r²SCAN predicts that zinc atom replacing aluminum at the Σ3 [1-10](111) symmetric tilt grain boundary in NiAl of CsCl type (segregation site: most open Al, boundary area per solute atom = 0.57 nm²) (remark: not checked against measurements) has an energy change on moving the solute from a substitutional site in bulk NiAl to the segregation site of 0.05 eV.